First-principles data

| compound | symmetry | method | remark | magnetic moment [μB per atom] |
|---|---|---|---|---|
| Tc<sub>3</sub>Os | P6<sub>3</sub>/mmc | r2SCAN | - | 0.00 |
| CuTe<sub>2</sub>I | P2<sub>1</sub>/c | r²SCAN+D3 | - | 0.00 |
| lithium borohydride (LiBH<sub>4</sub>) | P31c | r2SCAN | - | 0.00 |
| diuranium pentoxide (U<sub>2</sub>O<sub>5</sub>) | Pbam | r²SCAN+rVV10 | - | 0.00 |
| MgRh7H2 | P4/mmm | PBE | - | 0.00 |
| RbICl<sub>4</sub> | I4/mcm | PBE | - | 0.00 |
| LiIrTe2 | R-3m | r2SCAN | - | 0.00 |
| Tl<sub>4</sub>Cu<sub>2</sub>Fe<sub>4</sub>O<sub>9</sub> | P-1 | r²SCAN+rVV10 | - | 0.00 |
| hexagonal nickel selenide | - | PBE | - | 0.00 |
| lacunar spinel GeV<sub>4</sub>S<sub>8</sub> | - | r2SCAN | the magnetic order is undecided | 0.00 |
| SiF<sub>3</sub> | C2/m | r²SCAN+D4 | - | 0.00 |
| HgPd(CN)<sub>2</sub> | Imm2 | r²SCAN+rVV10 | - | 0.00 |
| Co2BS4 | Fd-3m | PBE | - | 0.00 |
| lanthanum copper oxyselenide (LaCuOSe) | P4/nmm | r²SCAN+rVV10 | - | 0.00 |
| Fe<sub>7</sub>SnN<sub>2</sub> | P4/mmm | PBE | - | 0.00 |
| silicon-I | - | LAK | - | 0.00 |